DFT results

Calculations on a Ga atom (neighbours O at 1.83, 1.93, 2.10 and 2.13 Å; H at 1.63 Å; nearest metal Zn at 2.79 Å; 1.63 Å from the defect) at an O vacancy holding two H (charge 0; as two H on metals; the missing O was bonded to 2 In, 1 Ga and 1 Zn; nearest metals Ga at 1.7 Å, Zn at 2.1 Å, In at 2.5 Å, In at 2.8 Å and Ga at 2.9 Å) in underdense amorphous InGaZnO4 of density 5.53 g/cm³ with r2SCAN (remark: not checked against measurements; a learned potential made the glass; with the core hole its sign may differ) yield an initial-state Ga 1s core-level binding energy shift relative to the Ga average in the defect-free film of 0.07 eV and an initial-state Ga 1s core-level shift (CLS) from the same atom's binding energy in the pristine structure of -0.25 eV.